Calculated properties

Within r2SCAN+rVV10, Y_Bi in rhombohedral bismuth telluride is found to have a Bader charge of the Y atom in charge state 0 of 1.86 e.
H_ad–Y_Mo complex, free-standing 2H-phase MoS2 single layer was studied in HSE (remark: the same atoms are lower as another defect; such sites, shapes and spins missed their lab check), where its Bader charge on Y (q = -2) equals 1.74 e, its nearest-neighbor H–S distance in charge state -2 equals 1.35 angstrom, its h_H above the outer atomic plane (q = -2) equals 1.17 angstrom and its Bader charge on H (q = -2) equals 0.03 e.
Y on Al's site in MgAl2O4 spinel in Fd-3m was studied in r²SCAN, where its Bader charge of the Y atom in charge state 0 equals 2.17 e.